First-principles data

amorphous Ga-Zn oxide (Ga:Zn = 2:1), Ga atom (with a share of the trapped electrons; neighbours O at 1.88, 1.88 and 1.89 Å; nearest metal Ga at 2.39 Å; 1.35 Å from the defect) at an O vacancy (charge 0; the missing O was bonded to 3 Ga; nearest metals Ga at 1.4 Å, Ga at 1.9 Å, Ga at 2.7 Å, Zn at 3.2 Å and Ga at 3.5 Å) by r2SCAN meta-GGA (remark: a learned potential made the glass) -> gain of s electrons in the atom's sphere (relative to the same atom without the defect) 0.09
otherwise H-terminated Si(110), band of the Si-H stretch of SiH bonded to three Si (one mode per cell) at the reacting site after the step Ge2H6(g) → Ge2H5* + H* (at two bonded surface atoms (bare Si and bare Si)), simulation cell of 1.3 nm² by rev-vdW-DF2 (remark: the product may have lower forms) -> harmonic wavenumber 2062 cm-1
(101)-oriented alpha-cristobalite SiO2 with 4.9 Q3 Si-OH surface sites per nm², band of the Si-O stretch of OH bonded to Al and Si (one mode per cell) at the reacting site after the step O-SiMe3* + AlMe3 → O-AlMe2* + SiMe4 (earlier: SiMe3(NMe2) binds at O-H and loses NMe2 as HNMe2), simulation cell of 1.6 nm² by r2SCAN+rVV10 (remark: the product may have lower forms) -> mean length of the stretching bonds 1.684 Å, Cartesian force constant between the bond's two atoms (along the bond) 17.9 eV/Å²
gaseous B(NH2), name: amidoboron by G0W0@ωB97X-D3(BJ)//ωB97X-D3(BJ) (remark: not checked against measurements) -> binding energy of occupied level 5 (counted from the highest, with levels of like energy grouped) 28.8 eV
a free-standing (100) film of 6 cation layers cut from polar orthorhombic (Pca21) HfO2, polar axis c, with 1 × (O replaced by 2 Cl) on each face per 25 Å² cell by one-shot HSE06 on r2SCAN+rVV10 orbitals and geometries (remark: not checked against measurements; the bare film is only metastable) -> energy change from the bare film (per O replaced by 2 Cl, taking up HCl and giving off H2O, negative if favorable) -0.656 eV, change in ionisation energy from the bare film (from the bulk band edge, mean of both faces) 0.59 eV
amorphous ZrF4, reaction ZrBr* + 3 F* → Zr vacancy + ZrF3Br(g) at a top Zr atom (originally bonded to 6 F), 1.39 nm² cell by ωB97M-V//r2SCAN+rVV10 (remark: not checked against measurements; one site of one small amorphous model) -> desorption energy of the etch product 2.90 eV
In-Ga-O in the amorphous phase (In:Ga at. ratio 1:5), Ga atom (bonded to 5 O at 1.85 to 2.00 Å), defect-free, melt-quenched sample 8 by r2SCAN meta-GGA (remark: such values missed their lab check; a learned potential made the glass) -> quadrupole coupling C_Q of ⁷¹Ga 12.4 MHz, field-gradient asymmetry η 0.87
a-Al2SiO5, reaction Si-O + HCl → Si-Cl + H-O of one molecule with one Si-O bond, transition state for attack on a representative 1.61 Å Si–O bond, attacked Si coordinated by 4 O, leaving O by 2 Si at 144° to that bond by r2SCAN+rVV10 (remark: a learned potential made the glass; other bonds change too) -> Bader charge of the attacked Si 3.12 e, Bader charge of the leaving O -1.49 e, Bader charge of the molecule's Cl -0.74 e, Bader charge of the transferred H 0.67 e
OH/H-terminated AlN(10-10) (one OH on each surface Al, one H on each surface N), band of the Hf-Cl stretch of Cl bonded to Hf (2 modes per cell) at the reacting site after the step O-H* + HfCl4 → O-HfCl3* + HCl, simulation cell of 0.9 nm² by GGA-PBEsol (remark: the product may have lower forms; less sure, as it couples to atoms that were held) -> harmonic wavenumber (intensity-weighted mean) 333 cm-1
Al(Me-amd)(CH3)2 on the Ru(0001) slab, Me-amd: N,N'-dimethylacetamidinate by rev-vdW-DF2 (remark: this method missed its lab check on binding energies; a bond is so stretched that an adsorbate may be little more than its pieces; some starts fell apart, so it may be short-lived) -> harmonic free energy of adsorption at 10 Pa (400 °C) -0.30 eV
TiN [#225], type-B close-packed step edge with a triangular microfacet on the Ti-terminated (111) face, single-height unreconstructed steps separated by 11.2 Å terraces on (553), edge termination ranked second in stability by PBEsol at the centre of the chemical potential window, lowest coordination number 2 on Ti, 0.33 N atoms missing per period with respect to bulk and terraces by GGA-PBEsol (remark: such dipoles came out smaller than the few measured ones) -> step dipole moment per period (positive if it lowers the work function) 0.509 D
inward carbon diffusion at Al3Ti(110) (Al-terminated), 1.4 C nm⁻², initial state: lowest-energy site ≤ 2.15 Å deep, final state: lowest-energy site 2.15–5 Å deep by r2SCAN+rVV10 + harmonic transition-state theory on rescaled rev-vdW-DF2 geometries and vibrations (remark: not checked against measurements; a whole plane shifted sideways, so it may depend on the slab's size) -> log10 of the rate constant in s⁻¹ (200 °C) -10.9, log10 of the rate constant in s⁻¹ (300 °C) -6.7, log10 of the rate constant in s⁻¹ (400 °C) -3.7
clean Mo(110) surface, O atom (bonded to 3 Mo of the surface; one of 2 alike) of reacted SO2 (split into 2 × O (on Mo) and S (on Mo)), coverage 0.89 × 10¹⁴ cm⁻² by r2SCAN ΔSCF on r2SCAN+rVV10 geometries (remark: not checked against measurements; other products may be lower) -> core-level O 1s binding-energy shift (relative to O bonded to S in gaseous SO2, after adding the adsorbate-free surface's work function) -5.06 eV, initial-state part of the O 1s shift (relative to O bonded to S in gaseous SO2, after adding the adsorbate-free surface's work function) -0.61 eV, final-state (screening) part of the O 1s shift (relative to O bonded to S in gaseous SO2, after adding the adsorbate-free surface's work function) -4.45 eV
Si3H8* → SiH3SiH2SiH2* + H* on Ni-precovered, Si-terminated NiSi2(111) (15.6 Ni/nm²), A = 1.15 nm² by harmonic transition-state theory on RPBE//rev-vdW-DF2 -> log10 of the reaction probability per collision from the gas (300 °C) 0.0
α-Al2O3 [#167], Ca substitutional on Al complexed with a Zr substitutional on Al, charge +1, spin 1/2, about C1 symmetry, nucleus: Ca with 6 O at 2.06 to 2.40 Å, part of the defect, 4.08 Å from the atom with the most spin by HSE06 hybrid DFT (remark: the isotropic part lacks core polarization) -> principal ⁴³Ca hyperfine value (smallest in size) -8.83 MHz, principal ⁴³Ca hyperfine value (middle in size) -8.85 MHz, principal ⁴³Ca hyperfine value (largest in size) -19.5 MHz
hydroxylated β-Ga2O3(010), with 5.8 terminal OH and 5.8 bridging OH per nm², reaction O-H* + In(acac)3 → O-In(acac)2* + Hacac (first ligand exchange), 1.37 nm² cell by HSE06-D3(BJ)//r2SCAN+rVV10 (remark: r2SCAN+rVV10 missed its lab check on barriers; the saddle may be that of another motion) -> overall barrier (largest rise from any state to a later one, desorption included) 1.19 eV